| crystal | space group | system | functional | potential energy increase ΔU with respect to the ideal lattice after 2.66 fs [eV] | potential energy increase ΔU with respect to the ideal lattice after 3.75 fs [eV] | potential energy increase ΔU with respect to the ideal lattice after 5.54 fs [eV] | potential energy increase ΔU with respect to the ideal lattice after 7.7 fs [eV] | potential energy increase ΔU with respect to the ideal lattice after 12.05 fs [eV] | potential energy increase ΔU with respect to the ideal lattice after 18.26 fs [eV] |
|---|---|---|---|---|---|---|---|---|---|
| BN | No. 216 | recoiling N atom, primary knock-on atom with 4 bonds to B, initial kinetic energy 32.6 eV, directed along [-0.08 -1 -0.75], 33° from head-on with a bonded neighbor, aimed 0.4 Å wide of the N atom 2.5 Å ahead, one 184-atom simulation at 0 K | r2SCAN molecular dynamics | 6.48 | 11.31 | 13.73 | 15.27 | 22.13 | 23.97 |